r2SCAN gives the (100) facet of Ga-Sn-Bi compound Ga2Sn2Bi in P4/mbm (8.5 Å film) a work function φ of 4.2 eV.
r2SCAN+rVV10 gives the (010) facet of Ni2AlP (nickel aluminum phosphide) in P2_1/c (10.9 Å film) a work function φ of 4.8 eV.
r2SCAN predicts that the (100) surface of RhPt8Pd2 in C2/m (20.3 Å film) has a work function φ of 5.0 eV.
PBEsol gives a (10-10)-cut slab of MgLaPd2Ge2 (magnesium lanthanum palladium germanide) (about 8 Å thick (on the ordered crystal's own axes), with Ni for the outermost Pd) a work function φ of 3.7 eV.
r2SCAN gives the (101) facet of Fe-Rh-Zn compound Fe4Rh5Zn in P4/mmm (11.6 Å film) a work function φ of 4.0 eV.
HSE03 predicts that the (001) facet of Ag-Cu-In compound Ag2CuIn4 in C2/m (10.5 Å film) has a work function φ of 4.0 eV.
r2SCAN+rVV10 gives SrRu2GeAs(100) surface in I4mm (6.3 Å film) a work function φ of 4.1 eV.
HSE06 predicts that a (11-20)-cut slab of Zr4CSb2As (about 7 Å thick, with Bi for the outermost Sb) has a work function φ of 4.0 eV.
PBEsol+SOC gives a (001)-cut slab of Ba-Sr compound BaSr (about 10 Å thick, with Eu for the outermost Sr) a work function φ of 2.4 eV.
r2SCAN predicts that the (10-10) facet of Zr6PdSe2 (zirconium palladium selenide) in P-62m (19.3 Å film) has a work function φ of 3.6 eV.
r2SCAN predicts that the (001) facet of Ta-Ru compound Ta2Ru in I4/mmm (14.5 Å film) has a work function φ of 4.3 eV.
LDA predicts that the (110) surface of FePt4Ni4 in I4/mmm (11.1 Å film) has a work function φ of 5.7 eV.